Computed values

formula  symmetry  theory  remark  bulk elastic modulus [GPa]
SrMgSF2  P4mm  GGA-PBEsol  -  62
ordered Ta₀.₇₅Nb₀.₂₅NO  Cm  GGA-PBEsol  -  233
Ta₂VCo₂Ru  C2/m  MACE-MPA-0 (machine-learned potential)  -  241
Ir₃Al₅  P2/m  GGA-PBEsol  -  131
Sc6HfZrCu4  I4/mmm  GGA-PBEsol  -  89
Cu₃ScAl₂O₆  C2/m  GGA-PBEsol  -  168
Mg₃RuNi₂In₃  P-62m  MACE-MPA-0 (machine-learned potential)  -  71
NbPt₃  P4/mmm  HSE  -  253
GaAl₂PAs₂  Immm  PET-OMat-S (machine-learned potential)  -  80
Sr₂MnO₂F₂  I4/mmm  MACE-MPA-0 (machine-learned potential)  not the ground state; doubtful: it relaxed to a cell whose proportions differ from the given one's by over 8%  70
ZrPtPd₂  P4/mmm  GGA-PBEsol  -  215
Ag₃Al₅  Amm2  EAM (force field)  doubtful: it relaxed to a cell whose proportions differ from the given one's by over 8%  102